One H2O molecule in CH2-bridged OSG (SiCOH) with CH2 at 25% of the bridging sites (modeled as Si32C16O48H32) (deepest energy well in a single cell, centered 2.19 Å from the closest atom of the undisturbed matrix, with a closest contact of 1.96 Å between H and O) was studied in rev-vdW-DF2 on r2SCAN+rVV10 geometries (remark: not checked against measurements; the glass is a bond-switching model), where its incorporation energy relative to the isolated gas species (negative if bound) equals -0.43 eV.